bilayer of GaSe-type In2SeTe (Se-In-In-Te from the bottom) in AbbA CaaC stacking, stacking listed bottom to top, anions in uppercase by optB86b-vdW (remark: not checked against measurements; sensitive to the choice of valence shells) → energy relative to AbbA BccB stacking 6.47 meV per unit cell, interlayer spacing between the facing atomic planes 3.137 Å